HSE06 with spin-orbit coupling where it matters, averaged at 300 K, over all directions run on BeCd3S4 (I-42m, tetragonal) finished: HSE06 mean hole effective mass mh* = 0.94 mₑ
HSE06 with spin-orbit coupling where it matters, averaged at 300 K, over all directions run on SnCdAg2Se2S2 (C2, monoclinic) finished: HSE06 mean hole effective mass mh* = 0.81 mₑ
HSE06 with spin-orbit coupling where it matters, averaged at 300 K, over all directions run on Zn2Sn2AsP3 (C2) finished: HSE06 mean hole effective mass mh* = 0.42 mₑ
HSE06 with spin-orbit coupling where it matters, averaged at 300 K, over all directions run on ZnCu2SiTe2Se2 (C2, monoclinic), carriers: holes finished: HSE06 mean hole effective mass mh* = 0.41 mₑ
HSE06 with spin-orbit coupling where it matters, averaged at 300 K, over all directions run on tin tungstate (SnWO4) (Pnna, orthorhombic), carriers: holes finished: HSE06 mean hole effective mass mh* = 2.76 mₑ
HSE06 with spin-orbit coupling where it matters, averaged at 300 K, over all directions run on Al2Au2Te3Se (C2, monoclinic) finished: HSE06 mean hole effective mass mh* = 0.36 mₑ
HSE06 with spin-orbit coupling where it matters, averaged at 300 K, over all directions run on Al3InTe4 (P63mc, hexagonal) finished: HSE06 mean hole effective mass mh* = 0.36 mₑ
HSE06 with spin-orbit coupling where it matters, averaged at 300 K, over all directions run on InHoS2 (R-3m, rhombohedral) (remark: without spin-orbit coupling) finished: HSE06 mean hole effective mass mh* = 0.30 mₑ
HSE06 with spin-orbit coupling where it matters, averaged at 300 K, over all directions run on GaAgTeSe (Cc, monoclinic), carriers: holes finished: HSE06 mean hole effective mass mh* = 0.40 mₑ
HSE06 with spin-orbit coupling where it matters, averaged at 300 K run on Cd5SeS4 (Cmc21, orthorhombic), carriers: holes finished: HSE06 mean hole effective mass mh* = 1.19 mₑ
HSE06 with spin-orbit coupling where it matters, averaged at 300 K, over all directions run on In4Sb3P (Pmm2) finished: HSE06 mean hole effective mass mh* = 0.19 mₑ
HSE06 with spin-orbit coupling where it matters, averaged at 300 K, over all directions run on AlZnAsS (Pmn21, orthorhombic) finished: HSE06 mean hole effective mass mh* = 0.41 mₑ
HSE06 with spin-orbit coupling where it matters, averaged at 300 K, over all directions run on SnAg2Te2Se (Cmc21, orthorhombic) finished: HSE06 mean hole effective mass mh* = 0.69 mₑ
HSE06 with spin-orbit coupling where it matters, averaged at 300 K, over all directions run on Zn4CdSe5 (I-4m2, tetragonal) finished: HSE06 mean hole effective mass mh* = 0.70 mₑ
HSE06 with spin-orbit coupling where it matters, averaged at 300 K, over all directions run on InMg2AgTe4 (I-42m, tetragonal) finished: HSE06 mean hole effective mass mh* = 0.68 mₑ
HSE06 with spin-orbit coupling where it matters, averaged at 300 K, over all directions run on AlCdCuTe3 (C2221, orthorhombic), carriers: holes finished: HSE06 mean hole effective mass mh* = 0.60 mₑ
HSE06 with spin-orbit coupling where it matters, averaged at 300 K, over all directions run on LaGeS3 (P21/c, monoclinic) finished: HSE06 mean hole effective mass mh* = 1.11 mₑ
HSE06 with spin-orbit coupling where it matters, averaged at 300 K, over all directions run on Cu2CdSiTeSe3 (Cm) finished: HSE06 mean hole effective mass mh* = 0.51 mₑ
HSE06 with spin-orbit coupling where it matters, averaged at 300 K, over all directions run on half-Heusler NbRuSb (F-43m) finished: HSE06 mean hole effective mass mh* = 0.69 mₑ
HSE06 with spin-orbit coupling where it matters, averaged at 300 K, over all directions run on Cd2HgS3 (Cc, monoclinic) finished: HSE06 mean hole effective mass mh* = 0.82 mₑ
HSE06 with spin-orbit coupling where it matters, averaged at 300 K, over all directions run on In3AgAs2Se2 (P-4m2, tetragonal) finished: HSE06 mean hole effective mass mh* = 0.61 mₑ
HSE06 with spin-orbit coupling where it matters, averaged at 300 K, over all directions run on HoTlS2 (R-3m, rhombohedral) (remark: without spin-orbit coupling) finished: HSE06 mean hole effective mass mh* = 0.33 mₑ
HSE06 with spin-orbit coupling where it matters, averaged at 300 K, over all directions run on Ag3AsSe4 (Pmn21, orthorhombic) finished: HSE06 mean hole effective mass mh* = 1.20 mₑ
HSE06 with spin-orbit coupling where it matters, averaged at 300 K, over all directions run on CdSiN2 (Pna21) finished: HSE06 mean hole effective mass mh* = 1.07 mₑ
HSE06 with spin-orbit coupling where it matters, averaged at 300 K, over all directions run on AgGa2AsSe2 (Cc), carriers: holes finished: HSE06 mean hole effective mass mh* = 0.53 mₑ
HSE06 with spin-orbit coupling where it matters, averaged at 300 K, over all directions run on Al3AgAs2Te2 (P-4m2, tetragonal) finished: HSE06 mean hole effective mass mh* = 0.66 mₑ
HSE06 with spin-orbit coupling where it matters, averaged at 300 K, over all directions run on B1 strontium telluride finished: HSE06 mean hole effective mass mh* = 0.52 mₑ
HSE06 with spin-orbit coupling where it matters, averaged at 300 K, over all directions run on InHoTe2 (R-3m, rhombohedral) (remark: without spin-orbit coupling) finished: HSE06 mean hole effective mass mh* = 0.15 mₑ
HSE06 with spin-orbit coupling where it matters, averaged at 300 K, over all directions run on NdFeO3 (Pnma), carriers: holes (remark: without spin-orbit coupling) finished: HSE06 mean hole effective mass mh* = 1.42 mₑ
HSE06 with spin-orbit coupling where it matters, averaged at 300 K, over all directions run on Ga4Cu3AgTe8 (P1, triclinic) finished: HSE06 mean hole effective mass mh* = 0.40 mₑ
HSE06 with spin-orbit coupling where it matters, averaged at 300 K, over all directions run on SnAg3As7 (P21/m, monoclinic) finished: HSE06 mean hole effective mass mh* = 0.77 mₑ
HSE06 with spin-orbit coupling where it matters, averaged at 300 K, over all directions run on GaCdAgTe3 (Cm, monoclinic) finished: HSE06 mean hole effective mass mh* = 0.29 mₑ